First-principles data

Zr₄ZnC₂Bi in P6̄m2, (101̄0) in-plane biaxial strain of +2% | PBEsol | density of states within about 0.2 eV of the Fermi level: 0.573 states/eV per atom | energy relative to the unstrained cell: 7.692 meV/atom | mean in-plane stress, positive in tension: 3.941 GPa
Ta₂WMo₆ in C2/m, ε_[001] = -2%, uniaxial | PBEsol | density of states within about 0.2 eV of the Fermi level: 0.508 states/eV per atom | energy relative to the unstrained cell: 6.545 meV/atom | uniaxial stress, positive in tension: -6.536 GPa
PbO₂ in I4₁/amd, +3% biaxial strain parallel to (100), zero out-of-plane strain | optB88-vdW | density of states within about 0.2 eV of the Fermi level: 0.670 states/eV per atom
Ba₂SnSb₂ in Immm | PBEsol | density of states within about 0.2 eV of the Fermi level: 0.453 states/eV per atom
La2PdZnSb2O2 in P-4m2, on the lattice of La2PdZnAs2O2 | TM | density of states within about 0.2 eV of the Fermi level: 0.390 states/eV per atom
TiV₂W in Immm | HSE06 | density of states within about 0.2 eV of the Fermi level: 0.958 states/eV per atom | mean Fermi velocity: 3.957 10⁵ m/s
GdMnRuGe₂ in I4̄m2, (001) in-plane biaxial strain of +1% | r2SCAN | density of states within about 0.2 eV of the Fermi level: 0.280 states/eV per atom | spin polarisation near the Fermi level: -36.64 % | largest spin moment on one atom: 6.886 μB
TaCo4Al5 in P4/mmm, -0.5% biaxial strain in the (001) plane | LDA | density of states within about 0.2 eV of the Fermi level: 0.494 states/eV per atom
Ag₃In in I4/mmm, ε_[001] = +0.8%, uniaxial | LDA | density of states within about 0.2 eV of the Fermi level: 0.303 states/eV per atom | mean Fermi velocity: 12.25 10⁵ m/s
Ni2CuSb in P4/mmm | HSE06 | density of states within about 0.2 eV of the Fermi level: 0.396 states/eV per atom
Ta₄N₅ in I4/m | PBEsol | density of states within about 0.2 eV of the Fermi level: 0.172 states/eV per atom
SrNiPb₂ in Cmcm, under 4.5 GPa | r2SCAN | density of states within about 0.2 eV of the Fermi level: 0.529 states/eV per atom
Mo3B4 in Immm | PBEsol | density of states within about 0.2 eV of the Fermi level: 0.437 states/eV per atom | shear modulus (Hill average): 194.7 GPa | Young's modulus (Hill average): 487.1 GPa | Poisson's ratio (Hill average): 0.251 | longitudinal speed of sound in a polycrystal: 8.409 km/s | transverse speed of sound in a polycrystal: 4.849 km/s
rhombohedral Po | HSE06 | density of states within about 0.2 eV of the Fermi level: 0.518 states/eV per atom | mean Fermi velocity: 17.96 10⁵ m/s
Ta₃Rh₅ in Cmmm, (010) in-plane biaxial strain of -2.4% | PBEsol | density of states within about 0.2 eV of the Fermi level: 0.810 states/eV per atom | energy relative to the unstrained cell: 22.98 meV/atom | mean in-plane stress, positive in tension: -10.46 GPa
Ag in Im3̄m | LDA | density of states within about 0.2 eV of the Fermi level: 0.272 states/eV per atom | mean Fermi velocity: 13.90 10⁵ m/s | elastic constant C11: 128.0 GPa | elastic constant C12: 139.7 GPa | elastic constant C44: 72.87 GPa
V₃Ta₅ in P4/mmm | PBEsol | density of states within about 0.2 eV of the Fermi level: 1.564 states/eV per atom
HfPdNiAl in P-6m2 | optB88-vdW | density of states within about 0.2 eV of the Fermi level: 0.609 states/eV per atom
SrPtGe2 in R-3m | PBEsol | density of states within about 0.2 eV of the Fermi level: 0.308 states/eV per atom | mean Fermi velocity: 7.078 10⁵ m/s
In₃Au₂P₅ in P4/mmm, in the unit cell of In₃Ga₂P₅ | r2SCAN | density of states within about 0.2 eV of the Fermi level: 0.443 states/eV per atom
TiNiCu4Al2 in Pmmm | v2-sregTM | density of states within about 0.2 eV of the Fermi level: 0.589 states/eV per atom
cubic BaNbO₃, (110) in-plane biaxial strain of +1% | rMS-RPBEl | density of states within about 0.2 eV of the Fermi level: 0.260 states/eV per atom | energy relative to the unstrained cell: 2.249 meV/atom | mean in-plane stress, positive in tension: 2.882 GPa
Co2Al3 in P-3m1 | LDA (VWN) | density of states within about 0.2 eV of the Fermi level: 0.781 states/eV per atom
MnCuZn₆ in P4/mmm, (001) in-plane biaxial strain of +3% | OFR2 | density of states within about 0.2 eV of the Fermi level: 0.319 states/eV per atom | spin polarisation near the Fermi level: -19.77 % | largest spin moment on one atom: 3.196 μB